Calculated properties

GGA-PBEsol predicts that the (010) surface of VTiSi2 (Cmmm) (4.2 Å film) has a mean distance to the nearest neighbour of 2.514 Å, a distance between the film's outermost nuclei of 2.090 Å and a shortest distance between two atoms of 2.498 Å.
PET-MAD-S 1.6 (machine-learned potential) predicts that the (10-10) GaTi2 surface (P6_3/mmc, hexagonal) (11.6 Å film) has a surface energy of 2.3 J/m².
GGA-PBEsol predicts that Al_P× (next to 3 Al and 1 In) in ordered In0.2Al0.8P0.6As0.4 (R3m, rhombohedral) (40-atom cell, from the pure elements) (remark: doubtful: it includes the strain energy of another functional's geometry) has a defect formation energy of 3.4 eV.
GGA-PBE gives Sn_B (4-fold site) in B2InP3 (R3, rhombohedral) (25% Sn) a lattice constant a of 6.467 Å, a lattice constant c of 17.89 Å, a mean distance from the doped site to its 4 nearest neighbours of 2.683 Å and a change in volume per atom of 11.09 %.
GGA-PBE gives MgZnO2 (P4/mmm) a bulk modulus of 159 GPa.
HSE06@PBE predicts that the (11-20) ordered In0.5Al0.5N surface (P3m1, trigonal) (5.0 Å film) has an ionization potential of 5.9 eV.
PET-MAD-S 1.6 (machine-learned potential) predicts that GeSi5W3 (Cm, monoclinic) has an energy of formation of -0.2 eV per atom.
GGA-PBEsol predicts that Zn_In× in InO4ScZn (R3m, rhombohedral) (28-atom cell) has a net spin moment of the cell of 0.950 μB and a largest spin moment on one atom of 0.104 μB.
GGA-PBE gives a neutral Ga-on-P antisite in Ga2Al2N2AsP (P2) (32-atom cell, from the pure elements) a defect formation energy of 1.6 eV.
DFT-LDA gives Va_Se× (site 1 of 4) in 4H-niobium(IV) selenide (P-6m2, hexagonal) (36-atom cell, Se-rich) (remark: doubtful: it includes the strain energy of another functional's geometry) a defect formation energy of 2.4 eV.
PET-OMAD-S+D3(BJ) (machine-learned potential) gives Bi3Cs12Sb (Pm-3m, cubic) a volume of 43 Å³ per atom.
r2SCAN meta-GGA gives Ba_K (10-fold site) in As2CdK4 (R-3m, rhombohedral) (1 in 16) a lattice constant a of 5.786 Å, a lattice constant c of 27.79 Å, a mean distance from the doped site to its 10 nearest neighbours of 3.766 Å and a change in volume per atom of -0.267 %.